Simulation summary

formula & symmetry & case & theory & remark & result \\
\hline
AlNi & Pm-3m, no. 221 & uniaxial tension along [111] superimposed on a constant hydrostatic pressure of 4 GPa, other stress components relaxed, stress and strain relative to the hydrostatic state & r2SCAN & not checked against measurements; approximate; only a few wavevectors were tested & true stress at the first instability (by a soft phonon) 25.5 GPa; engineering tensile strain at the first instability 13.6 % \\
Si₂W & I4/mmm, no. 139 & C11b structure, under hydrostatic tensile stress & r2SCAN & not checked against measurements; approximate; only a few wavevectors were tested & true stress at the first instability (by a soft phonon) 33.2 GPa; engineering mean linear strain at the first instability 9.0 % \\
Ru & P6₃/mmc, no. 194 & pure shear stress on the (10-10) plane in the [-12-10] direction & r2SCAN & not checked against measurements; approximate; only a few wavevectors were tested & true stress at the first instability (by a soft phonon) 20.0 GPa; engineering shear strain at the first instability 11.5 % \\
GaN & P6₃mc, no. 186 & wurtzite phase, (10-10) biaxial tension, equal in-plane strains, zero stress normal to the plane & r2SCAN & not checked against measurements; approximate; only a few wavevectors were tested & true stress at the first instability (an elastic one) 32.3 GPa; engineering biaxial strain at the first instability 12.9 % \\